Simulation summary

SrMg2V2O8 in I41cd was studied in r2SCAN, where its wavenumber of the most intense Raman band equals 901 1/cm, its area percentage of the strongest Raman peak equals 22, its Raman scattering efficiency of the most intense mode equals 120 ×10⁻⁹ per cm per sr, its summed Raman efficiency ΣS_i (all peaks) equals 550 ×10⁻⁹ per cm per sr and its ⟨ε_∞⟩ equals 3.55.